First-principles data

compound  space group  theory  relative total energy (Cccm phase taken as zero) [meV atom⁻¹]
Ta  Im-3m  spline MEAM (force field)  -170.6